r2SCAN + transition-state theory predicts that H interstitial in amorphous In-Ga-Zn-O (In:Ga:Zn = 1:4:1) (remark: a learned potential made the glass; the activation energy is too high, to judge by measurements) has a sample-to-sample spread (σ) of the diffusion activation energy E_a, q = +1, over 100–400 °C of 0.14 eV.

DD-PBE0 + transition-state theory with r2SCAN prefactors predicts that oxygen vacancy in amorphous In–Ga–Zn–O (In:Ga:Zn = 3:1:2) (remark: a learned potential made the glass; not checked against measurements) has a sample-to-sample spread (σ) of the diffusion activation energy E_a, q = +2, over 100–400 °C of 0.24 eV.

HSE06 (relaxed in HSE06) + transition-state theory with r2SCAN prefactors gives hydrogen interstitial (H_i) in low-density amorphous InGaZnO4, density 5.24 g/cc (remark: a learned potential made the glass; the activation energy is too high, to judge by measurements) a sample-to-sample spread (σ) of the diffusion activation energy E_a, q = +1, over 100–400 °C of 0.19 eV.

r2SCAN + transition-state theory predicts that H interstitial in amorphous In-Ga-Zn-O (In:Ga:Zn = 2:2:1) (remark: a learned potential made the glass; the activation energy is too high, to judge by measurements) has a sample-to-sample spread (σ) of the diffusion activation energy E_a, q = +1, over 100–400 °C of 0.08 eV.

r2SCAN + transition-state theory predicts that oxygen vacancy (V_O) in amorphous gallium zinc oxide with Ga:Zn = 1:2 (remark: a learned potential made the glass; not checked against measurements) has a sample-to-sample spread (σ) of the diffusion activation energy E_a, q = +2, over 100–400 °C of 0.30 eV.

DD-PBE0 + transition-state theory with r2SCAN prefactors predicts that H_i defect in amorphous Ga-Zn oxide, cation ratio Ga:Zn = 5:1 (remark: a learned potential made the glass; the activation energy is too high, to judge by measurements) has a sample-to-sample spread (σ) of the diffusion activation energy E_a, q = +1, over 100–400 °C of 0.33 eV.

HSE06 (relaxed in HSE06) + transition-state theory with r2SCAN prefactors gives H interstitial in amorphous In-Ga-Zn-O (In:Ga:Zn = 4:2:3) (remark: a learned potential made the glass; the activation energy is too high, to judge by measurements) a sample-to-sample spread (σ) of the diffusion activation energy E_a, q = +1, over 100–400 °C of 0.17 eV.

r2SCAN + transition-state theory predicts that interstitial H in amorphous Ga-Zn oxide (Ga:Zn = 2:1) (remark: a learned potential made the glass; the activation energy is too high, to judge by measurements) has a sample-to-sample spread (σ) of the diffusion activation energy E_a, q = +1, over 100–400 °C of 0.10 eV.

HISS + transition-state theory with r2SCAN prefactors predicts that oxygen vacancy (V_O) in amorphous indium gallium oxide with In:Ga = 1:2 (remark: a learned potential made the glass; not checked against measurements) has a sample-to-sample spread (σ) of the diffusion activation energy E_a, q = +2, over 100–400 °C of 0.46 eV.

r2SCAN + transition-state theory predicts that H interstitial in amorphous In-Ga-Zn-O (In:Ga:Zn = 2:1:1) (remark: a learned potential made the glass; the activation energy is too high, to judge by measurements) has a sample-to-sample spread (σ) of the diffusion activation energy E_a, q = +1, over 100–400 °C of 0.19 eV.

HSE06 (relaxed in HSE06) + transition-state theory with r2SCAN prefactors gives H_i in amorphous In2O3 (remark: a learned potential made the glass; the activation energy is too high, to judge by measurements) a sample-to-sample spread (σ) of the diffusion activation energy E_a, q = +1, over 100–400 °C of 0.09 eV.

HSE06 (relaxed in HSE06) + transition-state theory with r2SCAN prefactors predicts that oxygen vacancy in amorphous In–Ga–Zn–O (In:Ga:Zn = 10:1:1) (remark: a learned potential made the glass; not checked against measurements) has a sample-to-sample spread (σ) of the diffusion activation energy E_a, q = +2, over 100–400 °C of 0.10 eV.

DD-PBE0 + transition-state theory with r2SCAN prefactors predicts that interstitial H in amorphous In-Zn oxide (In:Zn = 2:1) (remark: a learned potential made the glass; the activation energy is too high, to judge by measurements) has a sample-to-sample spread (σ) of the diffusion activation energy E_a, q = +1, over 100–400 °C of 0.20 eV.

HISS + transition-state theory with r2SCAN prefactors gives oxygen vacancy (V_O) in amorphous indium zinc oxide with In:Zn = 1:5 (remark: a learned potential made the glass; not checked against measurements) a sample-to-sample spread (σ) of the diffusion activation energy E_a, q = +2, over 100–400 °C of 0.23 eV.

HSE06 (relaxed in HSE06) + transition-state theory with r2SCAN prefactors predicts that oxygen vacancy (V_O) in amorphous indium zinc oxide with In:Zn = 1:3 (remark: a learned potential made the glass; not checked against measurements) has a sample-to-sample spread (σ) of the diffusion activation energy E_a, q = +2, over 100–400 °C of 0.27 eV.

DD-PBE0 + transition-state theory with r2SCAN prefactors predicts that oxygen vacancy in amorphous In–Ga–Zn–O (In:Ga:Zn = 1:2:1) (remark: a learned potential made the glass; not checked against measurements) has a sample-to-sample spread (σ) of the diffusion activation energy E_a, q = +2, over 100–400 °C of 0.26 eV.